[r2SCAN meta-GGA] CuZnCr4Se8 [F-43m], temperature: 300 K: heat-carrier mean free path (median) = 85 nm, median speed of heat-carrying phonons = 2.3 km s⁻¹, median heat-carrier lifetime = 34 ps